First-principles data

crystal	symmetry	case	method	remark	result	expt.
PbSnSe₂	-	neutral Se_Pb in a sheet, 36-site supercell	hybrid DFT (HSE06)	doubtful	ionization energy 6.1 eV	-
trigonal Ge₂Sb₂Se₅	P3̄m1	ultrathin sheet, layer number N = 1	rev-vdW-DF2	-	formation energy per atom -0.2 eV/atom	-
(100)-oriented tetragonal ScZrTiAl surface	P4/nmm	6.2 Å thin film	DFT (r2SCAN)	-	work function φ 3.6 eV	-
(112̄0)-oriented rhombohedral AcCuF₆ surface	R3̄m	7.1 Å thin film	DFT (PBEsol)	-	calculated E_gap 0.8 eV	-
Nb6MoCr	I4/mmm	(100) surface, 9.0 Å film	hybrid DFT (HSE06)	doubtful: it includes the strain energy of another functional's geometry	surface formation energy 2.5 J m-2	-
tetragonal Sc₂InAlN₄	P4/mmm	-	DFT (PBEsol)	-	atomic volume 11 A^3/atom	-
tetragonal Cu₃GeTe₄	I4̄2m	neutral v_Cu (site 1 of 2), vs. pure elements, 32 atoms/cell	DFT (PBEsol)	-	energy of formation 0.6 eV	-
MgAg2GeO4	I-4	-	SevenNet-0 (machine-learned potential)	-	formation energy per atom -1.4 eV/atom	-
tetragonal Co₉B₂Si₄	I4̄2m	neutral v_Si, 30-site supercell	hybrid DFT (HSE06)	-	density of states N(E) averaged over approximately E_F ± 0.4 eV 0.175 states/eV per atom; spin polarisation in the vicinity of the Fermi level 20.52 %; net spin magnetisation per cell 19.99 μ_B; highest spin moment of any atom 1.759 μ_B	-
rhombohedral Zn₂SbNi₃O₈	R3̄m	In_Zn, 1/4 substitution	DFT (r2SCAN)	not the ground state	density of states N(E) averaged over approximately E_F ± 0.4 eV 0.185 states/eV per atom; spin polarisation in the vicinity of the Fermi level 77.45 %; net spin magnetisation per cell 11 μ_B; highest spin moment of any atom 1.571 μ_B	-
gray As	R-3m	sheet, 1 layer	rVV10	-	directionally averaged hole effective mass (harmonic mean) 0.140 mₑ	-
orthorhombic In₃Al₃P₅As	Pmm2	neutral v_P (site 3 of 5), 24-site supercell	DFT (r2SCAN)	-	mean outward relaxation of the nearest neighbours around the defect -0.080 Å; maximum host-atom displacement Δr_max 0.753 Å	-
(112̄0)-oriented rhombohedral La₂CoAlO₆ surface	R3̄	5.4 Å thin film	PBEsol+SOC	doubtful	ionization energy 5.0 eV	-
orthorhombic InGaSbBi	I2₁2₁2₁	-	DFT (r2SCAN)	-	formation energy per atom -0.1 eV/atom	-
tetragonal NbRhPtZn	I4̄m2	neutral Zn_Pt, vs. pure elements, 32 atoms/cell	PET-OMat-S (machine-learned potential)	-	energy of formation 1.5 eV	-
Pt5Pd4	Immm	(010) surface, 4.1 Å film	EAM (force field)	-	surface formation energy 2.4 J m-2	-
monoclinic In₈P₄As₃Sb	Cm	Sn_In (site 7 of 8), 1/16 substitution	DFT (r2SCAN)	-	calculated energy separation between the highest filled and lowest empty states 0.000 eV	-
trigonal LaLuO₃ (lanthanum lutetium oxide)	P3m1	-	SevenNet-0 (machine-learned potential)	-	atomic volume 15 A^3/atom	-
hexagonal gallium(III) sulfide	-	In_Ga (site 2 of 2), 1/12 substitution	DFT (r2SCAN)	-	calculated largest energy gap near the Fermi level 2.179 eV; calculated energy separation between the highest filled and lowest empty states 2.179 eV	undoped Ga2S3 (Cc): band gap = 2.8 eV
CrSeBr	P3m1	neutral Se vacancy, 27-atom cell	r²SCAN+rVV10	-	mean outward relaxation of the nearest neighbours around the defect 0.124 Å; maximum host-atom displacement Δr_max 0.124 Å	-
monoclinic Cd₃Zn₂S₂Te₃	Cm	neutral Hᵢ, vs. pure elements, 30 atoms/cell	DFT (r2SCAN)	-	energy of formation 1.2 eV	-
trigonal TiWN₂	P3m1	-	rev-vdW-DF2	-	density of states N(E) averaged over approximately E_F ± 0.4 eV 0.578 states/eV per atom	-
orthorhombic Ag₈Au₂Sn₂Bi₃Sb	Fmm2	-	PET-MAD-S 1.6 (machine-learned potential)	-	formation energy per atom 0.1 eV/atom	-
CuBiO₃	-	thin film exposing the (100) face, thickness: approx. 10 Å, indexing: ordered cell, substitution: As for outermost Bi	hybrid DFT (HSE06)	doubtful: the gap is so narrow that the bands may be crossed or inverted	calculated lowest direct bandgap 0.275 eV	-
tetragonal CoCu₃Al₅	I4̄m2	-	EAM (force field)	-	stiffness matrix element C11 109.3 GPa; stiffness matrix element C12 111.7 GPa; stiffness matrix element C13 89.69 GPa; stiffness matrix element C33 119.5 GPa; stiffness matrix element C44 -25.47 GPa	-
Zr2AgAl2	P4/mbm	(100) surface, 13.2 Å film	HISS	doubtful: the k-mesh, or the interpolation on it, may be too coarse	work function φ 3.9 eV	-
tetragonal CuHg₂AlSe₄	I4̄	-	TM	-	formation energy per atom -0.3 eV/atom	-
Y2ZrRh3	P-3m1	(10-10) surface, 16.3 Å film	DFT (r2SCAN)	-	density of states N(E) averaged over approximately E_F ± 0.2 eV 0.498 states/eV per atom	-
Cs2MoOF5	I4mm	(100) surface, 12.9 Å film	DFT-LDA	-	ionization energy 4.1 eV	-
(101̄0)-oriented hexagonal LaScNiP₂ surface	P6₃mc	3.5 Å thin film	PBEsol+DMFT	-	largest long-lived d-shell local moment in the paramagnetic state 0.134 μ_B; largest equal-time local magnetic moment of any d shell 1.010 μ_B	-
(100)-oriented tetragonal ZrTi₃Ge₂ surface	I4mm	7.4 Å thin film	DFT (r2SCAN)	-	work function φ 3.8 eV	-
monoclinic MgPb₇Se₄S₄	Cm	-	DFT (PBEsol)	-	directionally averaged hole effective mass (harmonic mean) 0.249 mₑ; enthalpy of mixing ΔH_mix from the C2/m end members MgPb₇Se₈ and MgPb₇S₈ 7.834 meV/atom	-